Calculated properties

[DFT (r2SCAN)] ZnAuSr [C2/m, no. 12]: field gradient Vzz (Au) = 11.4 ×10²¹ V/m², field gradient's asymmetry (Au) = 0.46
[DFT (r2SCAN)] PtPdGe2 [Pmn21, no. 31]: field gradient Vzz (Pt) = 7.53 ×10²¹ V/m², field gradient's asymmetry (Pt) = 0.18
[r²SCAN+rVV10] AuTl2AsS4 [P21/m, no. 11]: field gradient Vzz (Au) = -51.0 ×10²¹ V/m², field gradient's asymmetry (Au) = 0.45, quadrupole coupling size (Au) = 674 MHz, highest NQR line (Au) = 348 MHz
[DFT (r2SCAN)] Au2Ag3Pd3 [Pmmm, no. 47]: field gradient Vzz (Au) = 4.75 ×10²¹ V/m², field gradient's asymmetry (Au) = 0.82, quadrupole coupling size (Au) = 62.9 MHz, highest NQR line (Au) = 34.8 MHz
[DFT (r2SCAN)] Au3PtLa3 [C2/m, no. 12]: field gradient Vzz (Pt) = -32.0 ×10²¹ V/m², field gradient's asymmetry (Pt) = 0.80
[r²SCAN+rVV10] AuPdBa2P2 [P-6m2, no. 187]: field gradient Vzz (Au) = 50.2 ×10²¹ V/m², field gradient's asymmetry (Au) = 0.00
[DFT (r2SCAN)] AuFe2Y5 [I4/mcm, no. 140]: field gradient Vzz (Au) = -0.11 ×10²¹ V/m², field gradient's asymmetry (Au) = 0.00, quadrupole coupling size (Au) = 1.45 MHz, highest NQR line (Au) = 0.727 MHz
[r²SCAN+rVV10] HgCN2 [P21/c, no. 14]: field gradient Vzz (Hg) = -59.2 ×10²¹ V/m², field gradient's asymmetry (Hg) = 0.12, quadrupole coupling size (Hg) = 554 MHz, highest NQR line (Hg) = 277 MHz, field gradient Vzz (C) = -4.00 ×10²¹ V/m², field gradient's asymmetry (C) = 0.09
[DFT (r2SCAN)] Zr2CuAuGa2 [P3m1]: field gradient Vzz (Au) = 3.78 ×10²¹ V/m², field gradient's asymmetry (Au) = 0.00
[r²SCAN+rVV10] Ag3IrI2Cl6 [C2/m]: field gradient Vzz (Ir) = 6.79 ×10²¹ V/m², field gradient's asymmetry (Ir) = 0.56, quadrupole coupling size (Ir) = 134 MHz, highest NQR line (Ir) = 70.4 MHz
[r²SCAN+rVV10] AuPtSe4 [C2/m, no. 12]: field gradient Vzz (Au) = -11.7 ×10²¹ V/m², field gradient's asymmetry (Au) = 0.13, quadrupole coupling size (Au) = 155 MHz, highest NQR line (Au) = 77.9 MHz
[DFT (r2SCAN)] Ir2Ni3Fe3 [Immm, no. 71]: field gradient Vzz (Ir) = 8.33 ×10²¹ V/m², field gradient's asymmetry (Ir) = 0.02, quadrupole coupling size (Ir) = 164 MHz, highest NQR line (Ir) = 82.1 MHz
[DFT (r2SCAN)] IrZn2 [Pnma]: field gradient Vzz (Ir) = -5.75 ×10²¹ V/m², field gradient's asymmetry (Ir) = 0.86, quadrupole coupling size (Ir) = 114 MHz, highest NQR line (Ir) = 63.3 MHz
[r²SCAN+rVV10] Bi12Pt4Ba [Im-3, no. 204]: field gradient Vzz (Pt) = 0.83 ×10²¹ V/m², field gradient's asymmetry (Pt) = 0.00
[DFT (r2SCAN)] PtSc [Cmcm, no. 63]: field gradient Vzz (Pt) = -18.9 ×10²¹ V/m², field gradient's asymmetry (Pt) = 0.22
[r²SCAN+rVV10] BaRhSi [P4/nmm]: field gradient Vzz (Ba) = -8.26 ×10²¹ V/m², quadrupole coupling size (Ba) = 47.1 MHz, highest NQR line (Ba) = 23.6 MHz, field gradient Vzz (Rh) = 1.54 ×10²¹ V/m², field gradient Vzz (Si) = -0.13 ×10²¹ V/m²
[DFT (r2SCAN)] ZrNbAu2Ge4 [P4mm]: field gradient Vzz (Au) = 13.8 ×10²¹ V/m², field gradient's asymmetry (Au) = 0.00, quadrupole coupling size (Au) = 182 MHz, highest NQR line (Au) = 91.0 MHz
[DFT (r2SCAN)] PtRhLa4 [P21/m, no. 11]: field gradient Vzz (Pt) = -24.7 ×10²¹ V/m², field gradient's asymmetry (Pt) = 0.99
[DFT (r2SCAN)] AuRhHf [P4/nmm, no. 129]: field gradient Vzz (Au) = -19.4 ×10²¹ V/m², field gradient's asymmetry (Au) = 0.00, quadrupole coupling size (Au) = 257 MHz, highest NQR line (Au) = 128 MHz
[DFT (r2SCAN)] Zn2IrMgBa [P4/mmm, no. 123]: field gradient Vzz (Ir) = 13.2 ×10²¹ V/m², field gradient's asymmetry (Ir) = 0.00, quadrupole coupling size (Ir) = 260 MHz, highest NQR line (Ir) = 130 MHz
[DFT (r2SCAN)] CuIr2Ti [P4/mmm, no. 123]: field gradient Vzz (Ir) = 15.0 ×10²¹ V/m², field gradient's asymmetry (Ir) = 0.49
[DFT (r2SCAN)] PdPtIn [P21/m]: field gradient Vzz (Pt) = 3.76 ×10²¹ V/m², field gradient's asymmetry (Pt) = 0.17
[DFT (r2SCAN)] IrRu5Nb4 [P-1, no. 2]: field gradient Vzz (Ir) = 9.10 ×10²¹ V/m², field gradient's asymmetry (Ir) = 0.52, quadrupole coupling size (Ir) = 180 MHz, highest NQR line (Ir) = 93.8 MHz
[DFT (r2SCAN)] Ir2TaTiSr [I-4m2, no. 119]: field gradient Vzz (Ir) = -26.1 ×10²¹ V/m², field gradient's asymmetry (Ir) = 0.25, quadrupole coupling size (Ir) = 514 MHz, highest NQR line (Ir) = 260 MHz